DFT results

When atomic O on beta-Si3N4(0001) with 6.0 NH2/nm² and 6.0 NH/nm² (surface coverage 0.67 /nm²) is calculated with CCSD(T)-corrected RPA+rSE//r²SCAN+rVV10 (remark: not checked against measurements; at best metastable, as a reacted form is lower in r2SCAN+rVV10), the E_ad (negative values indicate attraction to the surface) is -2.21 eV. We ran PBE0-D3(BJ)//ωB97X-D3(BJ) on the gas-phase dissociative ionization e⁻ + Hf(OtBu)4 → Hf(OtBu)3⁺ + OtBu + 2 e⁻ (remark: not checked against measurements) and found that its thermochemical reaction threshold ΔE(0 K) is 10.66 eV. When gaseous SiHCl2Br (name: bromodichlorosilane) is calculated with ωB97X-D3(BJ), the ZPE is 0.378 eV, the lowest harmonic vibrational frequency is 144 cm-1 and the highest normal-mode frequency (harmonic) is 2336 cm-1. When CH3CH2CH3(ads) on Al3Sc(111) with Al/Sc termination is calculated with RPBE//rev-vdW-DF2 (remark: the same calculation in rev-vdW-DF2 missed its lab check), the adsorption energy, with more negative values meaning stronger binding is 0.14 eV and the reaction energy of formation from gaseous CH4 and gaseous H2 is 1.74 eV. When Cl2 adsorbed on the clean TiN(100) surface (coverage 0.86 per nm², reacted: split into 2 × Cl (on Ti), 1 Cl-Cl bond opened) is calculated with vdW-DF2, the shortest Cl(adsorbate)-Ti(surface) bond length is 2.34 Å. When free-standing ML InSe containing a same-plane V_SeV_Se divacancy is calculated with rev-vdW-DF2 (remark: such values missed their lab check), the (0/1−) CTL above the VBM is 1.33 eV, the (0/1−) CTL below the CBM is 0.13 eV, the (0/-1) charge transition level relative to the vacuum level is -4.83 eV, the (1−/2−) CTL above the VBM is 2.06 eV, the (1−/2−) CTL below the CBM is -0.60 eV and the (-1/-2) charge transition level relative to the vacuum level is -4.10 eV. We ran DFT (r2SCAN) on an O atom (neighbours Zn at 1.92 Å (which has 4 O), In at 2.01 Å (5 O), In at 2.19 Å (2 O); 3.15 Å from the defect) at an O vacancy holding one H (charge -1; as H on metal; the missing O was bonded to 2 In and 1 Ga; nearest metals Ga at 1.9 Å, In at 2.0 Å, In at 3.1 Å, Zn at 3.1 Å and In at 3.8 Å) in reduced-density amorphous InGaZnO4 (ρ = 4.75 g cm⁻³) (remark: such values missed their lab check; a learned potential made the glass; it may ionize in a larger cell; metals trap two of the electrons, and in HSE06 such forms are almost never as stable as charge +1) and found that its electric quadrupole coupling constant C_Q of the O-17 nucleus is 4.66 MHz and its quadrupolar asymmetry is 0.62. We ran r²SCAN on r²SCAN+rVV10 geometries on the reaction Si-N + H2O → Si-OH + H-N of one molecule with one Si-N bond in silicon-rich amorphous SiN:H containing 13 at.% hydrogen (modeled as Si52N56H16) (one representative scissile bond of 1.75 Å making angles of 108° and 125° at N, first shells: 1 H and 3 N around the attacked Si, 3 Si around the leaving N) (remark: not checked against measurements; the glass is a bond-switching model; other bonds change too) and found that its energy of the pre-reaction complex relative to the gas-phase molecule and the bare glass is -0.39 eV. When a C–S defect pair (C_Si–S_Si) in Si (silicon) (defect charge +1, electron spin 1/2, point symmetry close to C_3v) is calculated with PBEsol on HSE06 geometries (remark: sensitive to the k-mesh), the summed spin population Σρ(C) is 0.19 electrons, the summed spin population Σρ(S) is 0.01 electrons and the summed spin population Σρ(Si) is 0.80 electrons. We ran ωB97M-V/SMD//B3LYP-D4 with no outer waters and a literature proton hydration energy on the aqueous equilibrium [TiCl(OH)(H2O)4]²⁺ + Cl⁻ + H⁺ ⇌ [TiCl2(H2O)4]²⁺ + H2O (remark: not checked against measurements, and ωB97M-V/SMD's mean absolute error on binding constants is 8.1 log units) and found that its log_10 K (25 °C) is -7.3 and its standard Gibbs free energy change for the reaction at 25 °C is 41.4 kJ/mol. We ran ωB97M-V//ωB97X-D3(BJ) on gaseous BCl(PH3) (name: chloro(phosphine)boron) (remark: not checked against measurements) and found that its VDE (rearranged anion) is 0.73 eV. When substitutional N on the O site in amorphous In-Ga-O (In:Ga = 1:2) (O site with d(O–Ga) = 1.78 Å and d(O–In) = 2.05, 2.12 Å in the defect-free cell, ε_F at CBM, μ = ½E(N2) and ½E(O2)) is calculated with DD-PBE0 (remark: a learned potential made the glass; not checked against measurements, and a related check on crystals missed; one site in one model), the energy of formation for charge state -1 is 3.89 eV.